DFT results

tetragonal ZrHf<sub>2</sub>W (No. 123) by PET-OMat-S (machine-learned potential) -> elastic tensor component C<sub>44</sub> 27.09 GPa, ν<sub>H</sub> 0.369, longitudinal wave velocity of the polycrystalline aggregate 3.334 km s⁻¹, polycrystalline shear wave velocity 1.521 km s⁻¹, θ<sub>D</sub>^el 185.4 K
tetragonal Zn<sub>2</sub>GeSiAs<sub>4</sub> (No. 82) by PET-OMAD-S+D3(BJ) (machine-learned potential) -> elastic tensor component C<sub>44</sub> 53.99 GPa, ν<sub>H</sub> 0.268, longitudinal wave velocity of the polycrystalline aggregate 4.969 km s⁻¹, polycrystalline shear wave velocity 2.798 km s⁻¹, θ<sub>D</sub>^el 334.8 K
hexagonal TiCu<sub>2</sub> (No. 191) by PET-OMAD-S (machine-learned potential) -> elastic tensor component C<sub>44</sub> 30.38 GPa, ν<sub>H</sub> 0.329, longitudinal wave velocity of the polycrystalline aggregate 5.213 km s⁻¹, polycrystalline shear wave velocity 2.630 km s⁻¹, θ<sub>D</sub>^el 376.0 K
cubic LaNiBi (No. 216) by AM05 -> elastic tensor component C<sub>44</sub> 28.77 GPa, ν<sub>H</sub> 0.272, longitudinal wave velocity of the polycrystalline aggregate 3.828 km s⁻¹, polycrystalline shear wave velocity 2.143 km s⁻¹, θ<sub>D</sub>^el 245.3 K
hexagonal ScPdGa (No. 187) by PET-OMat-S (machine-learned potential) -> elastic tensor component C<sub>44</sub> 30.55 GPa, ν<sub>H</sub> 0.339, longitudinal wave velocity of the polycrystalline aggregate 4.522 km s⁻¹, polycrystalline shear wave velocity 2.233 km s⁻¹, θ<sub>D</sub>^el 286.4 K
cubic MgZrPdGa (No. 216) by DFT (PBEsol) -> elastic tensor component C<sub>44</sub> 63.25 GPa, polarization-averaged intraband plasma energy 4.784 eV, product of resistivity and electron mean free path, averaged over directions 13.64 10⁻¹⁶ Ω m², ν<sub>H</sub> 0.355, longitudinal wave velocity of the polycrystalline aggregate 4.828 km s⁻¹, polycrystalline shear wave velocity 2.291 km s⁻¹
rhombohedral Cs<sub>3</sub>K<sub>3</sub>TeS<sub>2</sub>Se<sub>3</sub> (No. 146) by HISS -> elastic tensor component C<sub>44</sub> 7.74 GPa, maximum zone-centre phonon frequency ω<sub>max</sub> of the modelled cell 394.4 cm-1, ν<sub>H</sub> 0.285, longitudinal wave velocity of the polycrystalline aggregate 2.730 km s⁻¹, polycrystalline shear wave velocity 1.496 km s⁻¹, θ<sub>D</sub>^el 144.9 K
tetragonal Hf<sub>4</sub>CuGa (No. 97) by MACE-MPA-0 (machine-learned potential) -> elastic tensor component C<sub>44</sub> 49.70 GPa, ν<sub>H</sub> 0.352, longitudinal wave velocity of the polycrystalline aggregate 3.717 km s⁻¹, polycrystalline shear wave velocity 1.775 km s⁻¹, θ<sub>D</sub>^el 222.0 K
trigonal Pt<sub>2</sub>AgB (No. 164) by SevenNet-0 (machine-learned potential) -> elastic tensor component C<sub>44</sub> 33.03 GPa, ν<sub>H</sub> 0.429, longitudinal wave velocity of the polycrystalline aggregate 2.924 km s⁻¹, polycrystalline shear wave velocity 1.028 km s⁻¹, θ<sub>D</sub>^el 140.8 K
trigonal BaMgSbH (No. 156) by PET-OMat-S (machine-learned potential) -> elastic tensor component C<sub>44</sub> 27.50 GPa, ν<sub>H</sub> 0.203, longitudinal wave velocity of the polycrystalline aggregate 3.762 km s⁻¹, polycrystalline shear wave velocity 2.296 km s⁻¹, θ<sub>D</sub>^el 254.7 K
trigonal In<sub>2</sub>GaAl<sub>3</sub>Sb<sub>6</sub> (No. 157) by SevenNet-l3i5 (machine-learned potential) -> elastic tensor component C<sub>44</sub> 13.59 GPa, ν<sub>H</sub> 0.328, empirically estimated Vickers hardness 2.437 GPa, longitudinal wave velocity of the polycrystalline aggregate 3.625 km s⁻¹, polycrystalline shear wave velocity 1.833 km s⁻¹, θ<sub>D</sub>^el 192.7 K
hexagonal Y<sub>2</sub>Co<sub>2</sub>Te (No. 187) by r2SCAN meta-GGA (remark: doubtful) -> elastic tensor component C<sub>44</sub> 41.87 GPa, ν<sub>H</sub> 0.292, longitudinal wave velocity of the polycrystalline aggregate 4.653 km s⁻¹, polycrystalline shear wave velocity 2.522 km s⁻¹, θ<sub>D</sub>^el 297.2 K